First-principles data

Crystal	Case	Functional	Remark	Outward kinetic energy left to the Pt once it has escaped (estimated after a recoil of 7.781 eV) [eV]	Outward kinetic energy left to the Pt once it has escaped (estimated after a recoil of 10.18 eV) [eV]
bare Pt(111) slab	recoil ejection of Pt from the surface, kick along the outward normal to the Pt atom, which has 9 Pt-Pt bonds to the surface and is outermost, 0.80 nm² cell at 0 K	r²SCAN molecular dynamics	not checked against measurements; r2SCAN probably overstates the slab's magnetism	0.30	2.80